Calculated properties

formula; symmetry; case; theory; remark; result
Cs2Na3LiAsP; Pm, monoclinic; -; DFT-LDA; -; formation enthalpy -0.41 eV atom⁻¹
Zn3TeS2; I2_12_12_1, orthorhombic; +1% biaxial strain in the (001) plane; HISS; -; calculated energy gap 2.41 eV
Ca2NiPtIn4; Amm2, orthorhombic; -; optB88-vdW; doubtful: it includes the strain energy of another functional's geometry; formation enthalpy -0.57 eV atom⁻¹
NbTiGe; I4/mmm, tetragonal; on the lattice of HfTiGe; HSE12s; -; calculated energy gap 0.00 eV
LaAg3Ga; I4mm, tetragonal; -; r2SCAN+SOC; -; calculated energy gap 0.00 eV
K3Cu3As2; R-3m, rhombohedral; -; GGA-PBEsol; -; "Hill shear modulus 13.35 GPa; E_Hill 34.55 GPa; elastic stiffness constant C11 47.36 GPa; elastic stiffness constant C12 13.91 GPa; elastic stiffness constant C13 19.35 GPa"
Ti10AlGa; C2/m, monoclinic; -; r2SCAN+SOC; -; mean density of states in a window of roughly ±0.4 eV centred on EF 1.180 states/eV per atom
rock-salt TiC; Fm-3m, cubic; -1% uniaxial strain along [111]; PET-MAD-S 1.6 (machine-learned potential); -; lowest optical phonon frequency at Γ (imaginary shown as negative) 473.4 cm-1
Na2InAlSeS3; P1, triclinic; -; GGA-PBEsol; -; "longitudinal sound speed in the polycrystalline material 3.790 km s⁻¹; polycrystalline transverse sound velocity 1.819 km s⁻¹; Debye characteristic temperature from elastic data 208.4 K"
Mg3ZnO4; C2/m, monoclinic; +1.6% biaxial strain in the (010) plane; mTASK; -; calculated minimum vertical band gap 5.580 eV
Nb3SeS5; R3; -; HSE06+D3(BJ); -; formation enthalpy -1.17 eV atom⁻¹
MgZn4Se2Te3; I-4m2, tetragonal; on the lattice of MgCd4Se2Te3; r²SCAN; -; "⟨dNN⟩ 2.730 Å; mean distance d_avg of the 4 nearest atoms from the Zn site 2.752 Å"